Calculated properties

compound; symmetry; system; functional; remark; result
NbCo; Pnma, #62; (001) surface, 5.0 Å thick layer; DFT-PBEsol; -; density of states within about 0.2 eV of the Fermi level 0.942 states/eV per atom
La2NiGa6; Fm-3m; (110) surface, 12.5 Å film; DFT-HSE06; -; density of states within about 0.2 eV of the Fermi level 0.409 states/eV per atom
Ti4AuC2Sb; P-6m2, #187; (11-20) surface, 4.7 Å thick layer; DFT-PBEsol; -; density of states within about 0.2 eV of the Fermi level 0.672 states/eV per atom
Hf5C4N; C2/m, #12; (100) surface, 14.1 Å thick layer; DFT-HSE06; -; density of states within about 0.2 eV of the Fermi level 0.218 states/eV per atom
CaNi2Ga2; P4/nmm; (100) surface, 4.1 Å film; WC; doubtful; density of states within about 0.2 eV of the Fermi level 0.411 states/eV per atom
TiMnS4; P2/m, #10; two-dimensional (2D) nanosheet, 2L; rVV10; -; "density of states within about 0.2 eV of the Fermi level 0.198 states/eV per atom; spin polarisation near the Fermi level -44.35 %; largest spin moment on one atom 2.713 μB"
Mg2Pt4Pd2B; -; (101) film, about 9 Å thick ({111} on the underlying cubic axes); BEEF-vdW; doubtful; density of states within about 0.2 eV of the Fermi level 0.534 states/eV per atom
RhPt8Pd2; C2/m, #12; (100) surface, 13.6 Å thick layer; DFT (LDA); -; density of states within about 0.2 eV of the Fermi level 1.845 states/eV per atom
Fe3Pt2Pd; P2/m, #10; (001) surface, 13.0 Å thick layer; DFT-r2SCAN; -; "density of states within about 0.2 eV of the Fermi level 0.662 states/eV per atom; spin polarisation near the Fermi level -57.44 %; largest spin moment on one atom 3.277 μB"
AgInBi; Immm, #71; -; r2SCAN+SOC; -; density of states within about 0.2 eV of the Fermi level 0.404 states/eV per atom
YFe2BSi; I4mm, #107; (100) surface, 3.7 Å thick layer; DFT-PBEsol; -; "density of states within about 0.2 eV of the Fermi level 0.996 states/eV per atom; largest spin moment on one atom 1.871 μB"
Ir4Co; -; slab model of the (0001) surface, parent-cubic {111} orientation, thickness of about 11 Å, with replacement of the outermost iridium by rhodium; LDA+SOC; -; "density of states within about 0.2 eV of the Fermi level 1.469 states/eV per atom; largest spin moment on one atom 1.301 μB; largest orbital moment on one atom, in size 0.095 μB"
Ti3V2C5; -; slab model of the (010) surface, ~8 Å thick; MVS; -; density of states within about 0.2 eV of the Fermi level 0.248 states/eV per atom
FeCoPtNi; R3m, #160; (11-20) surface, 6.5 Å thick layer; DFT-PBEsol; -; "density of states within about 0.2 eV of the Fermi level 1.181 states/eV per atom; spin polarisation near the Fermi level -58.60 %; largest spin moment on one atom 2.981 μB"
YZr3; P6_3/mmc, #194; -; DFT-r2SCAN; -; density of states within about 0.2 eV of the Fermi level 0.820 states/eV per atom
BaCu; R-3m, #166; (11-20) surface, 6.6 Å thick layer; DFT-r2SCAN; -; density of states within about 0.2 eV of the Fermi level 0.714 states/eV per atom
Co2AuSn4; R-3m, #166; -; DFT-r2SCAN; -; density of states within about 0.2 eV of the Fermi level 0.481 states/eV per atom
BaPdSn3; I4mm; -; BEEF-vdW; -; density of states within about 0.2 eV of the Fermi level 0.361 states/eV per atom
MgCo2B2; I4/mmm; (100) surface, 6.9 Å film; DFT-HSE06; -; density of states within about 0.2 eV of the Fermi level 0.141 states/eV per atom
Hf2Ge; I4/mcm, #140; -; SCAN; -; density of states within about 0.2 eV of the Fermi level 0.387 states/eV per atom
CoTi2S4; C2/m, #12; (001) surface, 10.2 Å thick layer; DFT-HSE06; -; density of states within about 0.2 eV of the Fermi level 0.368 states/eV per atom
Y2PtTe; -; slab model of the (11-20) surface, ca. 10 Å thick, in the ordered crystal's own setting, outermost Pt sites occupied by Ir; DFT-HSE06; -; density of states within about 0.2 eV of the Fermi level 0.468 states/eV per atom
Hf2MnRh; P4/mmm; (110) surface, 6.7 Å film; DFT-HSE06; -; "density of states within about 0.2 eV of the Fermi level 0.607 states/eV per atom; spin polarisation near the Fermi level -38.40 %; largest spin moment on one atom 3.670 μB"
Au3Cu2; -; slab model of the (001) surface, film thickness ca. 13 Å, Miller indices {111} referred to the underlying tetragonal lattice; DFT-r2SCAN; doubtful; density of states within about 0.2 eV of the Fermi level 0.294 states/eV per atom
Ti5TaN6; C2/m, #12; (010) surface, 13.5 Å thick layer; vdW-DF-cx; -; density of states within about 0.2 eV of the Fermi level 0.423 states/eV per atom
Zr4NbGa3; I4/mcm; (101) surface, 9.4 Å film; DFT-r2SCAN; -; density of states within about 0.2 eV of the Fermi level 0.962 states/eV per atom
Sc4Ru2ZnGa; R-3m, #166; (11-20) surface, 11.4 Å thick layer; rev-vdW-DF2; -; density of states within about 0.2 eV of the Fermi level 0.759 states/eV per atom
TaWC2; P-6m2, #187; (11-20) surface, 5.9 Å thick layer; SOGGA; -; density of states within about 0.2 eV of the Fermi level 0.659 states/eV per atom
Ir4Rh5; I4/mmm, #139; -; DFT-PBEsol; -; density of states within about 0.2 eV of the Fermi level 1.020 states/eV per atom
TiW2; I4/mmm; (001) surface, 19.0 Å film; DFT-HSE06; -; density of states within about 0.2 eV of the Fermi level 0.786 states/eV per atom
AgCu3; R-3m, #166; (11-20) surface, 5.3 Å thick layer; r2SCAN+D3(BJ)-ATM; -; density of states within about 0.2 eV of the Fermi level 0.338 states/eV per atom
CaRh2Ge2; I4/mmm, #139; (100) surface, 4.1 Å thick layer; DFT-r2SCAN; -; density of states within about 0.2 eV of the Fermi level 0.628 states/eV per atom